| crystal | space group | functional | reflectance (450 nm) [%] | reflectance (550 nm) [%] | reflectance (633 nm) [%] | reflectance (650 nm) [%] |
|---|---|---|---|---|---|---|
| LaSe2 | No. 139 | r2SCAN+rVV10 | 21 | 21 | 37 | 41 |
| Al8Cu4Ca | No. 139 | r2SCAN meta-GGA | 72 | 67 | 66 | 66 |
| Al3Au8Cu2 | No. 65 | r2SCAN meta-GGA | 69 | 76 | 83 | 83 |
| Rh3NiSr2Sb4 | No. 115 | r2SCAN meta-GGA | 36 | 46 | 50 | 52 |